DFT results

amorphous-phase InGaZnO4, O atom (of those within 4 Å) whose 1s level changes most at an O vacancy (charge 0) / LAK with a full core hole on r²SCAN geometries (remark: such values missed their lab check; a learned potential made the glass; some sites may ionize in a larger cell; some sites include a lasting rearrangement of the glass) / mean O K-edge absorption onset over the 5 sites bonded to 1 In, 1 Ga and 2 Zn (cross-section threshold 0.25 Mb, 1 eV broadening, calibrated to the measured ZnO peak): 531.98 eV / mean O K-edge absorption threshold energy over the 4 sites coordinated to 1 In and 3 Zn (defined at 0.25 Mb, 1 eV broadening, energy axis calibrated on the measured ZnO peak): 531.57 eV / mean O K-edge centroid energy for 64 sites (528–548 eV window, 1 eV broadening, calibrated against the experimental ZnO peak): 538.48 eV / minimum over 64 sites of the intensity-weighted mean energy of the O K-edge absorption in the 528–548 eV range, with 1 eV broadening and calibration to the measured ZnO peak: 537.88 eV / highest of 64 site-resolved oxygen K-edge absorption centroids (taken from 528 to 548 eV, spectra broadened by 1 eV and calibrated to the experimental ZnO peak): 538.84 eV / 1-sigma spread of the intensity-weighted mean energy of the O K-edge absorption over 64 sites: 0.21 eV